Simulation summary

vdW-DF-cx gives V_Ge^0 (site 1 of 3) in tetragonal Ir5Ge7 (I4mm) (36-atom host supercell, Ge-rich regime) (remark: doubtful: it includes the strain energy of another functional's geometry) an energy of formation of 2.92 eV.
PBEsol predicts that Ru_Si in tetragonal SiS2 (I-42d) (sublattice concentration 1/8) has a strong-absorption onset (α = 10 μm⁻¹) of 1.996 eV, a reflectance at 589 nm of 26.57 %, a refractive index at a wavelength of 589 nm of 3.011, an extinction coefficient at 589 nm of 0.561, a refractive index at a wavelength of 193 nm of 2.227 and an extinction coefficient at 193 nm of 2.018.
HISS predicts that a (100) slab of tetragonal Ti5ZnGa2 (I4/mmm) (6.0 Å thin film) has a computed bandgap energy of 0.00 eV.
PET-OMat-S (machine-learned potential) predicts that Be_i^0 in orthorhombic Sr2BeP2 (Cmc2_1) (30-atom simulation cell, with respect to the elemental phases) has an energy of formation of 1.15 eV.
PBEsol predicts that a (101) slab of tetragonal YAuBi2 (P4/nmm) (8.3 Å thin film) has a specific surface energy of 0.70 J m⁻².
HSEsol predicts that an ultrathin sheet of MoSeTe has an E_vac − E_VBM of 5.49 eV.
HSE06 gives rhombohedral Ir4Bi3AsS4 (R3) a volume of 18.6 A^3/atom.
r2SCAN gives Sr3Zn2Sn4 (C2/m) a mean density of states in a window of roughly ±0.2 eV centred on E_F of 0.218 states/eV per atom.
PBEsol gives a (11-20) slab of rhombohedral Pb2CdSn2S5 (R-3m) (4.1 Å thin film) an electron affinity of 3.26 eV.
BEEF-vdW predicts that cubic Lu4Se3S (Pm-3m) has a mean density of states in a window of roughly ±0.4 eV centred on E_F of 0.477 states/eV per atom.
r2SCAN+SOC predicts that V4Pt5Au (P4/mmm) (remark: doubtful: it includes the strain energy of another functional's geometry) has an E_f of -0.52 eV/atom.
r2SCAN predicts that V_La^0 in tetragonal BaLa4FeCu4O13 (P4/m) (46-atom simulation cell, with respect to the elemental phases) has an energy of formation of 9.93 eV.